Computed values

Formula; System; Functional; Remark; Formation energy with Fermi level in mid gap [eV]; Most stable charge with Fermi level in mid gap [e]
cubic boron nitride; Cr interstitial (Crᵢ), with the pure elements as reservoirs; r2SCAN with HSE06 band edges; "a lower state may be missing; not checked against measurements"; 13.33; 1